First-principles data

r2SCAN meta-GGA predicts that triclinic Sc3NbMn8 (P1, #1) has an electrons per atom (filled shells, Sc 3d) of 1.9, a band centre from the Fermi level (filled shells, Sc 3d) of -1.49 eV, an electrons per atom (filled shells, Nb 4d) of 4.5, a band centre from the Fermi level (filled shells, Nb 4d) of -1.57 eV, an electrons per atom (filled shells, Mn 3d) of 5.6 and a band centre from the Fermi level (filled shells, Mn 3d) of -2.91 eV.
r2SCAN meta-GGA gives Sr2Pd3GaGe4 (P-4m2) a unscreened plasma energy of free electrons of 4.82 eV, a least unscreened plasma energy over polarisations of 3.16 eV, a lowest plasmon of 13.18 eV, a plasmonic quality −ε1/ε2 at 633 nm of 0.52, a sunlight absorbed by an opaque piece of 37 % and a daylight through a 10 nm film of 35 %.
r²SCAN+U gives rhombohedral ScTiV2O6 (R3, #146) an elastic constant (C15) of 2.3 GPa.
r2SCAN meta-GGA gives monoclinic Sr3RhSn3 (C2/m, #12) a states at the Fermi level of 0.52 per eV per atom.
r2SCAN meta-GGA predicts that Ta10Al6B (P-31m) has a mean interband ε2 from 800 to 2500 nm of 35.
r2SCAN meta-GGA gives tetragonal LiBaSF (P4/nmm, #129) an electrons per atom (filled shells, Ba 5p) of 5.9, a band centre from the valence band top (filled shells, Ba 5p) of -11.42 eV, an electrons per atom (filled shells, S 3p) of 5.4, a band centre from the valence band top (filled shells, S 3p) of -0.93 eV, an electrons per atom (filled shells, F 2p) of 5.8 and a band centre from the valence band top (filled shells, F 2p) of -3.96 eV.
r2SCAN meta-GGA gives SrSc2S4 (Cmcm) a shear modulus of 41.7 GPa, a Young's modulus of 106 GPa, a Poisson ratio of 0.27, a density of 3.34 g/cm³, a hydrostatic bulk modulus of 74.8 GPa and a universal anisotropy index of 0.23.
r2SCAN meta-GGA gives hexagonal Zr2AlN (P63/mmc, #194) a mean Bader charge (Zr) of 1.46 e, a mean Bader charge (Al) of -0.97 e and a mean Bader charge (N) of -1.95 e.
r2SCAN meta-GGA gives tetragonal HfZrPdZn (P4mm, #99) a plasma frequency of 3.39 eV, a rms Fermi velocity of 3.45 ×10⁵ m/s, a resistivity times mean free path of 16.3 ×10⁻¹⁶ Ω m², a lowest plasma frequency of 3.05 eV, a highest plasma frequency of 3.55 eV and a resistivity times mean free path along best axis of 15.2 ×10⁻¹⁶ Ω m².
r2SCAN meta-GGA gives Li3RuCl8 (C222) a volume of 22.6 Å³/atom.
r2SCAN meta-GGA predicts that tetragonal ScNi8 (I4/mmm, #139) has a site moments (Sc) of -0.14 μB.
r2SCAN meta-GGA gives tetragonal BaRhPdSb2 (P4/nmm, #129) an electrons per atom (filled shells, Ba 5p) of 6.0, a band centre from the Fermi level (filled shells, Ba 5p) of -13.30 eV, an electrons per atom (filled shells, Rh 4d) of 8.5, a band centre from the Fermi level (filled shells, Rh 4d) of -2.41 eV, an electrons per atom (filled shells, Pd 4d) of 9.4 and a band centre from the Fermi level (filled shells, Pd 4d) of -2.97 eV.